Q: What does r²SCAN give for the Mg-Co-Ga compound Mg$_8$CoGa$_2$ in C2/m?
A: The mean Bader charge on magnesium atoms is 1.37 e, the mean Bader charge on cobalt atoms is -4.50 e and the mean Bader charge on gallium atoms is -3.24 e.

Q: What does r²SCAN+rVV10 give for C$_{24}$H$_{38}$Br$_2$NiO$_2$P$_2$ in P$\bar{1}$?
A: The mean Bader charge on nickel atoms is 0.44 e, the mean Bader charge on hydrogen atoms is 0.03 e, the mean Bader charge on carbon atoms is -0.06 e, the mean Bader charge on phosphorus atoms is 1.87 e, the mean Bader charge on oxygen atoms is -1.38 e and the mean Bader charge on bromine atoms is -0.50 e.

Q: What does r²SCAN give for NaCa2C3H in P4/mbm?
A: The mean Bader charge on sodium atoms is 0.79 e, the mean Bader charge on calcium atoms is 1.45 e, the mean Bader charge on carbon atoms is -0.98 e and the mean Bader charge on hydrogen atoms is -0.76 e.

Task: estimate the r²SCAN+rVV10 result for the niobium telluride Nb$_2$Te$_9$ in P$\bar{1}$.
Answer: mean Bader charge on niobium atoms 1.19 e and mean Bader charge on tellurium atoms -0.26 e